First-principles data

compound; symmetry; system; theory; remark; result; experiment
monoclinic ScSb3Se4Te2; Cm; under uniaxial strain of -3% in the [010] direction; LDA; -; electron band mass 0.29 m₀; -
hexagonal La3PdGa5; P-62m; -; GGA-PBEsol; -; electronic density of states near the Fermi level (within about 0.2 eV) 0.617 states/eV per atom; -
Tm2O2Se; P-3m1; -; r²SCAN; -; "electronic density of states near the Fermi level (within about 0.2 eV) 0.781 states/eV per atom; spin polarization near E_F -89.75 %; highest spin moment of any atom 1.857 Bohr magnetons"; -
monoclinic YAsO4; P21/c; -; r²SCAN; -; mean distance d_avg of the 6 nearest atoms from the Y site 2.321 Å; -
rhombohedral W2GaC; R-3m; -; HSE12s; doubtful: the cell is unstable against strain in DFT; "elastic tensor component C11 210.9 GPa; elastic tensor component C12 172.6 GPa; elastic tensor component C13 211.8 GPa; elastic tensor component C33 410.7 GPa; elastic tensor component C44 -137.0 GPa"; -
tetragonal Ca3GeSe4; P4/mmm; -; TASK; -; hole eff. mass (directional harmonic avg.) 0.159 m₀; -
trigonal ordered Cd0.25Mg0.5Zn0.25S; P3m1; P3m1 atomic arrangement with 30% mixed pairs; GGA-PBEsol; -; average volume per atom 22.2 Å³/atom; -
A15 V3Co; -; -; MEAM (force field); -; average volume per atom 12.9 Å³/atom; -
monoclinic C22H18N4O6S2; P21/c; uniaxial strain ∥ [100]: +1.5%, transverse dimensions constant; HSE06+D3; -; theoretical band-gap energy 2.08 eV; -
A-La2O3; -; under uniaxial strain of +2% in the [11-20] direction; LAK; -; theoretical band-gap energy 4.23 eV; unstrained La2O3 (P-3m1): band gap 6.0 eV
cubic Ti3Te; Pm-3n; -; GGA-PBEsol; -; electronic density of states near the Fermi level (within about 0.2 eV) 1.487 states/eV per atom; -
orthorhombic BeHgCdS3; Imm2; -; MGGAC; -; hole eff. mass (directional harmonic avg.) 0.457 m₀; -
monoclinic C4H6N6O3; C2/c; biaxial ε_∥ = +2.4%, (001) plane; r2SCAN+D3(BJ); doubtful; hole eff. mass (directional harmonic avg.) 4.845 m₀; -
cubic Fe13Ge3; Pm-3m; under uniaxial strain of +3% in the [111] direction; GGA-PBEsol; -; "unit-cell parameter a 5.662 Å; volumetric mass density 8.644 g/cm³; mean nearest-neighbour distance 2.422 Å; minimum first-shell distance around Fe 2.408 Å; maximum first-shell Fe–neighbour separation r_max 2.529 Å; mean transverse normal strain -0.594 %"; unstrained Fe13Ge3 (Pm-3m): a = 5.763 Å
tetragonal Sr2TiPt4Ga3; P-4m2; -; r²SCAN; -; average volume per atom 19.7 Å³/atom; -
tetragonal ordered In0.2Al0.8P0.2Sb0.8; I-4; P = 1.5 GPa; HSE; -; average volume per atom 27.5 Å³/atom; -
MnRe2O8; P-3m1; +1% biaxial strain in the (0001) plane; OFR2; not the ground state; highest spin moment of any atom 4.407 Bohr magnetons; -
tetragonal Ni5Mn2Sb; I4/mmm; -; HSE; doubtful: it includes the strain energy of another functional's geometry; formation enthalpy -0.18 eV per atom; -
orthorhombic Sc2MnCuSi4; Amm2; constrained to the Sc2MnCuGa4 lattice; GGA-PBEsol; -; magnetization M 0.08 μ_B/atom; -
cubic Ca6HfS8; Fm-3m; -; SCAN; -; hole eff. mass (directional harmonic avg.) 0.688 m₀; -
orthorhombic AgS2TaO7; Cmcm; -; GW (G₀W₀@PBE); -; "theoretical lowest direct bandgap 4.378 eV; median optical transition energy E_med 10.33 eV"; -
monoclinic Sr2HfAsO6; P21/c; -; r²SCAN; -; electronic density of states near the Fermi level (within about 0.4 eV) 0.181 states/eV per atom; -
hexagonal Mn2C; P63/mmc; -; vdW-DF-C09; -; average volume per atom 8.7 Å³/atom; -
tetragonal Mg2LiAlTe4; I-42m; -; GW (G₀W₀@r2SCAN); -; theoretical band-gap energy 3.87 eV; -